Formula; Functional; Remark; Result
ZnO containing 10^18 Li atoms/cm³, grown at 1100 °C and anion richness 0.3 (0 = anion-poor, 1 = anion-rich); our DFT code (r²SCAN); -; "Fermi energy at 300 K 1.16 eV; log₁₀ of the concentration of compensating charges in cm⁻³ 17.93; log10 of the solid solubility limit in atoms/cm³ 20.70; dopant supersaturation -0.596 eV"
GeO2 grown in a hydrogen ambient (10^0 bar, 475 °C, anion share 1) with Al at a doping level of 10^17.5 cm⁻³; VASP (PBEsol with hybrid band edges); hydrogen from H2 or its compound with the anion, whichever gives it the lower chemical potential; "Fermi energy at 300 K 0.809 eV; thermal ionisation energy of the acceptor 0.313 eV; log₁₀ of the concentration of compensating charges in cm⁻³ 17.45; dopant supersaturation -0.179 eV"
sample of GaN with 10^17.2 Mg and 10^16.75 Ge dopant atoms per cubic centimeter that was grown at 600 °C (anion share 1, hydrogen pressure 10^0 bar) before annealing at 600 °C; our DFT code (r²SCAN); hydrogen from H2 or its compound with the anion, whichever gives it the lower chemical potential; "Fermi energy at 300 K 0.230 eV; thermal ionisation energy of the acceptor 0.218 eV"
C-doped GaN–5% AlN (doping level 10^16.65 cm⁻³) after growth at 1050 °C and anion share 0; VASP (PBEsol); -; "Fermi energy at 300 K 0.445 eV; thermal ionisation energy of the acceptor 0.405 eV"
solid solution of 40 mol% GeO2 in SnO2, Ga-doped at a level of 10^15.8 cm⁻³, grown under hydrogen (10^0 bar, 1000 °C, anion share 0.9) and thermally annealed at 1000 °C; VASP (PBEsol with hybrid band edges); hydrogen from H2 or its compound with the anion, whichever gives it the lower chemical potential; "Fermi energy at 300 K 0.848 eV; log10 of the solid solubility limit in atoms/cm³ 18.21; dopant supersaturation -1.16 eV"
ZnO containing 10^15 Ag atoms/cm³, grown at 800 °C and anion richness 1 (0 = anion-poor, 1 = anion-rich); our DFT code (r²SCAN); -; "Fermi energy at 300 K 0.397 eV; thermal ionisation energy of the acceptor 0.533 eV; log10 of the solid solubility limit in atoms/cm³ 18.21; dopant supersaturation -0.749 eV"
solid solution of 5 mol% GaN in AlN, Mg-doped at a level of 10^16.6 cm⁻³, grown under hydrogen (10^0 bar, 1125 °C, anion share 1) and thermally annealed at 1125 °C; our DFT code (r²SCAN); hydrogen from H2 or its compound with the anion, whichever gives it the lower chemical potential; "Fermi energy at 300 K 0.259 eV; thermal ionisation energy of the acceptor 0.304 eV"
Ga2O3 containing 10^18 Mg atoms/cm³, grown at 800 °C and anion richness 1 (0 = anion-poor, 1 = anion-rich); our DFT code (r²SCAN); -; "Fermi energy at 300 K 0.276 eV; thermal ionisation energy of the acceptor 0.385 eV"